Cd2Hg3SSeTe3 (Cm, monoclinic) by Stillinger-Weber (force field) -> mean atomic volume 31 Å³ per atom
Sn5S2Te3 (C2/m), on the lattice of Ge5S2Te3 by DFT-r2SCAN (remark: without LO-TO splitting) -> highest phonon wavenumber at q = 0 (without LO–TO splitting) 226 cm^-1
trigonal GaB$_2$NAs$_2$ (P3m1, no. 156) by DFT (LDA) -> formation enthalpy -0.3 eV per atom
Cu4Sn (I4/m) by DFT-HSE06 -> electronic DOS in a window of about ±0.2 eV centered on the Fermi energy 0.177 states/eV per atom
rhombohedral GeTiO$_3$ (R-3, no. 148) by vdW-DF-cx -> mean atomic volume 14 Å³ per atom
tetragonal Cs$_2$SrMnI$_5$Br (I4mm, no. 107) by HSEsol -> highest Gamma-point phonon wavenumber of the calculated cell 171.1 cm^-1, maximum site-projected spin moment 4.608 μ_B
tetragonal Mn$_4$CP (I422, no. 97), cell parameters taken from Mn$_4$BC by SevenNet-l3i5 (machine-learned potential) -> lowest optical-branch frequency at the BZ center (negative for an imaginary mode) -157.3 cm^-1
YLaAl2O6 (R-3) by SevenNet-l3i5 (machine-learned potential) -> c$_{44}$ 39.16 GPa, Poisson's ratio (Voigt–Reuss–Hill average) 0.312, isotropic aggregate V$_P$ 6.763 km s⁻¹, polycrystalline shear wave velocity 3.535 km s⁻¹, Debye temperature from elastic constants 488.2 K
Sn4SSeTe2 (Pmm2) by DFT (LDA) -> mean atomic volume 27 Å³ per atom
cubic Li-Hf-Ir-Sn compound LiHfIrSn (F-43m, no. 216) by PET-MAD-S 1.6+D3(BJ) (machine-learned potential) -> mean atomic volume 16 Å³ per atom
hexagonal Y-Ni-Bi compound YNiBi (P6$_3$/mmc, no. 194) by TPSS (remark: doubtful: the k-mesh, or the interpolation on it, may be too coarse) -> electronic DOS in a window of about ±0.2 eV centered on the Fermi energy 0.436 states/eV per atom
CaCu2SiTe4 (I-42m) by HSEsol -> theoretical direct gap E$_g$,dir 2.246 eV, hole effective mass (harmonic mean over directions) 0.461 m₀
trigonal hafnium niobium zinc carbide HfNbZnC (P-3m1, no. 164) by DFT-HSE06 -> electronic DOS in a window of about ±0.2 eV centered on the Fermi energy 0.407 states/eV per atom
tetragonal hafnium ruthenium nickel silicide HfRuNiSi$_2$ (I-4m2, no. 119) by PBEsol+SOC -> electronic DOS in a window of about ±0.2 eV centered on the Fermi energy 0.459 states/eV per atom
monoclinic yttrium indium gallium nitride YIn$_2$GaN$_4$ (Pm, no. 6) by DFT-r2SCAN (remark: without LO-TO splitting) -> highest phonon wavenumber at q = 0 (without LO–TO splitting) 644 cm^-1
trigonal yttrium scandium indium nitride YSc$_3$In$_2$N$_6$ (P3m1, no. 156), (10-10) in-plane biaxial strain of +4.5% by DFT (LDA) -> theoretical direct gap E$_g$,dir 0.734 eV
cubic Li-V-Co-Al compound LiVCoAl (F-43m, no. 216), (001) in-plane biaxial strain of +1.2% by DFT-PBEsol -> lowest optical-branch frequency at the BZ center (negative for an imaginary mode) 232.4 cm^-1
LaHBrI (R3m) by DD-PBE0 -> theoretical direct gap E$_g$,dir 5.025 eV
4H-germanium (P6$_3$/mmc, no. 194), [11-20] axis strained uniaxially by -1.6% by DFT (LDA) -> strain energy per atom 2.213 meV/atom, σ (uniaxial, tension positive) -1.997 GPa
tetragonal barium iridium oxide Ba$_2$IrO$_4$ (I4/mmm, no. 139), (110) in-plane biaxial strain of -1% by DFT-PBEsol -> mean atomic volume 15 Å³ per atom
tetragonal Y-Hf-Ru-Ir compound YHfRuIr (I4/mmm, no. 139) by DFT-HSE06 -> theoretical bandgap 0.0 eV
cubic Ti-In compound TiIn$_6$ (Fm-3m, no. 225), cell parameters taken from ZrIn$_6$ by DFT-r2SCAN -> ⟨d$_{NN}$⟩ 3.149 Å, average nearest-neighbor distance at the 12-coordinate Ti site 3.149 Å
orthorhombic W-Ag-Rh compound W$_2$AgRh (Pmm2, no. 25) by r²SCAN+SOC -> mean atomic volume 15 Å³ per atom
monoclinic sodium magnesium zirconium sulfide Na$_2$MgZrS$_4$ (P2/m, no. 10) by SevenNet-l3i5 (machine-learned potential) -> lowest optical-branch frequency at the BZ center (negative for an imaginary mode) 61.67 cm^-1